Simulation summary

Calculations on GaAlN2 [R3m, rhombohedral] (biaxial ε∥ = +1%, (10-10) plane) with r2SCAN meta-GGA yield an E_strained − E_unstrained of 2.848 meV atom⁻¹ and a half-trace of the in-plane stress tensor (compression negative) of 4.141 GPa. Calculations on LaYPt2 [Amm2, orthorhombic] (biaxial ε∥ = +1.6%, (001) plane) with MACE-MPA-0 (machine-learned potential) yield an E_strained − E_unstrained of 4.240 meV atom⁻¹ and a half-trace of the in-plane stress tensor (compression negative) of 1.724 GPa. With PBEsol+SOC, we obtain for Y2Ge2O7 [C2/m] (+2% biaxial strain in the (001) plane) an E_strained − E_unstrained of 5.904 meV atom⁻¹ and a half-trace of the in-plane stress tensor (compression negative) of 3.336 GPa. Calculations on delta-AuSn [P63/mmc] (-0.5% uniaxial strain along [11-20]) with r2SCAN meta-GGA (remark: doubtful: the k-mesh, or the interpolation on it, may be too coarse) yield an E_strained − E_unstrained of 0.015 meV atom⁻¹ and a uniaxial stress σ (positive in tension) of -0.106 GPa.